Task: estimate the LDA result for the (001) facet of nickel germanide (Ni3Ge4) [C2/m, #12] (slab thickness = 14.0 Å).
Answer: workfunction 4.45 eV